| crystal | symmetry | system | method | remark | result | observed |
|---|---|---|---|---|---|---|
| FeRhO4 | Imm2 | - | MACE-MPA-0 (machine-learned potential) | - | lowest optical phonon at the zone centre (negative if imaginary) 108.7 cm⁻¹ | - |
| Ba2Zn7Sn | P-4m2 | on the lattice of Ba2Zn7Al | GGA-PBEsol | - | calculated band gap 0.0 eV | - |
| AuCu3 | Pmm2 | - | r²SCAN | - | elastic Debye temperature 263.9 K | AuCu3 (Pm-3m): Debye temperature = 284 K |
| Cd2GeTe4 | I-42m | - | GGA-PBEsol | - | elastic constant C13 22.23 GPa; elastic constant C33 32.07 GPa; elastic constant C44 18.80 GPa; Poisson's ratio (Hill average) 0.298; longitudinal speed of sound in a polycrystal 2.656 km/s; transverse speed of sound in a polycrystal 1.423 km/s | - |
| Al5Ga2P6As | R3m | at 3 GPa | HSE | - | calculated smallest direct gap 2.906 eV | - |
| LiAgIn2Se4 | Fmm2 | - | HSE | doubtful: it includes the strain energy of another functional's geometry | energy relative to the I-4 order 9.333 meV/atom | - |
| RbInI4O12 | C2 | +0.5% biaxial strain in the (001) plane | GGA-PBEsol | - | energy relative to the unstrained cell -0.002 meV/atom; mean in-plane stress, positive in tension 0.247 GPa | - |
| CdHg3Zn4S8 | P3m1 | - | Stillinger-Weber (force field) | - | shear modulus (Hill average) 30.12 GPa; Young's modulus (Hill average) 80.69 GPa; elastic constant C11 131.4 GPa; elastic constant C12 63.08 GPa; elastic constant C13 58.98 GPa; elastic constant C33 128.5 GPa | - |